DFT results

HSE06+D3(BJ) predicts that an O vacancy near the interface of amorphous SiO2 on monolayer MoS2 (8.0 Å into the amorphous SiO2 from interface 1, total charge 0, reaction: Si-Si + a free H atom → Si• + H-Si, or a bridge of H) (remark: one path at one site in one model; may include a change elsewhere in the stack; not checked against measurements) has an energy of the initial state relative to the neutral site alone and a free H atom of 0.05 eV, an energy of the transition state relative to the neutral site alone and a free H atom of 0.09 eV and an energy of the final state relative to the neutral site alone and a free H atom of -1.52 eV.
RPBE predicts that an O vacancy near the SiO2 interface on the polar faces of 4H-SiC (model 4) (3.3 Å into the amorphous SiO2 from interface 1, the Si face, (0001), of 4H-SiC against SiO2, total charge 0, reaction: Si-Si + a free H atom → Si• + H-Si, or a bridge of H) (remark: one path at one site in one model; may include a change elsewhere in the stack; not checked against measurements) has an energy of the initial state relative to the neutral site alone and a free H atom of 0.14 eV and an energy of the final state relative to the neutral site alone and a free H atom of -1.56 eV.